At the r2SCAN level, an orthorhombic BaZnOS(001) slab (Cmcm, orthorhombic) (half a layer of BaZnS termination above O) shows a surface energy of 0.71 J m⁻².

According to r2SCAN, a monoclinic In2GeS4(110) slab (C2/m, monoclinic) (half a layer of Ge termination above S) has a surface energy of 0.33 J m⁻².

According to r2SCAN, an orthorhombic YBO2Se(100) slab (Cmc2_1, orthorhombic) (YBO2Se termination above YBO2Se) has a surface energy of 0.47 J m⁻².

According to r2SCAN, a trigonal K2IrF6(10-10) slab (P-3m1, trigonal) (KF termination above 2 F) has a surface energy of 0.24 J m⁻².

At the r2SCAN level, an orthorhombic RhSn2(311) slab (Cmce, orthorhombic) (Sn termination above 2 Sn) shows a surface energy of 0.97 J m⁻².

According to r2SCAN, a cubic Ca2BiO4(110) slab (Fd-3m, cubic) (half a layer of CaO2 termination above CaBiO2) has a surface energy of 0.75 J m⁻².

At the r2SCAN+rVV10 level, a rhombohedral Sn4As3(0001) slab (R-3m, rhombohedral) (Sn termination above As) shows a surface energy of 0.52 J m⁻².

At the r2SCAN level, a triclinic Sr2BiV3O11(100) slab (P-1, triclinic) (half a layer of O termination above O, half a layer of O and V) shows a surface energy of 0.48 J m⁻².

According to r2SCAN, a Cr3Si-type Nb3Rh(110) slab (half a layer of Nb termination above Nb and Rh) has a surface energy of 2.82 J m⁻².

According to r2SCAN, a tetragonal Th3Si2(201) slab (P4/mbm, tetragonal) (Si termination above Th) has a surface energy of 1.31 J m⁻².

At the r2SCAN level, a rhombohedral ordered Mg0.5Zn0.5HfRh2(0001) slab (R-3m, rhombohedral) (half a layer of Mg termination above Rh) shows a surface energy of 2.29 J m⁻².

According to r2SCAN, a NZP-type BaZr4(PO4)6(0001) slab (Zr termination above 3 O) has a surface energy of 0.94 J m⁻².

At the r2SCAN level, a rhombohedral Ag6SiF12(11-20) slab (R-3, rhombohedral) (AgF termination above Ag) shows a surface energy of 0.29 J m⁻².

According to r2SCAN, a tetragonal Zr4N3(100) slab (I4/mmm, tetragonal) (Zr4N3 termination above Zr4N3) has a surface energy of 1.59 J m⁻².

At the r2SCAN level, a monoclinic CuF2(100) slab (F termination above Cu) shows a surface energy of 0.28 J m⁻².

According to r2SCAN+rVV10, the (100) surface of C15H12CoN6O3 (P-1) (ending in N (out of CNH2) over N, C (out of C3NH), C, C, 2 C, H, C2NH (out of C3NH), C, C, NH, CH2 (out of CNH2) and H) has a surface energy of 0.27 J m⁻².

According to r2SCAN+rVV10, an orthorhombic BaCuScTe3(001) slab (Cmcm, orthorhombic) (half a layer of BaCuTe termination above Te) has a surface energy of 0.62 J m⁻².

According to r2SCAN, an orthorhombic YTaN2(001) slab (Pnma, orthorhombic) (half a layer of N termination above Ta, Y, N, N, Y, Ta, 2 N and Ta) has a surface energy of 2.21 J m⁻².

At the r2SCAN level, an orthorhombic LiTbO2(100) slab (Pnma, orthorhombic) (O termination above Tb) shows a surface energy of 1.42 J m⁻².

According to r2SCAN, a delafossite SmCuO2(11-20) slab (SmCuO2 termination above SmCuO2) has a surface energy of 1.05 J m⁻².

According to r2SCAN, an orthorhombic BiMnO3(100) slab (Pnma, orthorhombic) (2 O termination above Bi) has a surface energy of 0.69 J m⁻².

At the r2SCAN level, a monoclinic Cu2HgSiTeS3(010) slab (Cm, monoclinic) (CuS termination above HgSiTeS) shows a surface energy of 0.38 J m⁻².

According to r2SCAN, the (131) surface of ScHf2Zr3N6 (C2/m) (ending in ScHf2Zr3N6 over ScHf2Zr3N6) has a surface energy of 1.62 J m⁻².

At the r2SCAN level, a half-Heusler YNiBi(100) slab (half a layer of Ni termination above YBi) shows a surface energy of 1.19 J m⁻².

At the r2SCAN level, a monoclinic SrZnV2O7(10-2) slab (P2_1/c, monoclinic) (O termination above O and O) shows a surface energy of 0.59 J m⁻².

At the r2SCAN level, a rhombohedral SrCa2Ag2Al7(10-11) slab (R-3m, rhombohedral) (half a layer of Sr termination above Al) shows a surface energy of 0.99 J m⁻².

According to r2SCAN+U, the (010) surface of BaMgMnF7 (P21/c) (ending in 2 F over BaF) has a surface energy of 0.70 J m⁻².

At the r2SCAN level, the (114) surface of La3Pd4Si4 (Immm) (ending in Si over Si and LaPd) shows a surface energy of 1.08 J m⁻².

At the r2SCAN level, a hexagonal LiMg4Ru2H13(10-11) slab (P6_3/mmc, hexagonal) (MgH termination above MgH3) shows a surface energy of 0.82 J m⁻².

At the r2SCAN+U level, the (10-10) surface of Mn2TiO6 (P-31m) (ending in half a plane of MnO2 over half a plane of MnO2 and TiO2) shows a surface energy of 1.76 J m⁻².

According to r2SCAN, a rhombohedral Ca2RhZn3(10-11) slab (R-3m, rhombohedral) (half a layer of Zn termination above Ca) has a surface energy of 0.84 J m⁻².

At the r2SCAN+rVV10 level, a monoclinic Ge3F8(011) slab (P2_1/c, monoclinic) (Ge termination above F) shows a surface energy of 0.39 J m⁻².